Simulation summary

Compound, Functional, Remark, Reaction energy (each species adsorbed separately) [eV]
CH3CH2OH + F → CH3CH2O + HF reaction with all species adsorbed on Ru(0001), optB88-vdW//rev-vdW-DF2, not checked against measurements, 0.08